First-principles data

[PBE+D3(BJ)] chloromagnesite (MgCl₂), P = 4 GPa: static dielectric constant ε_0 = 5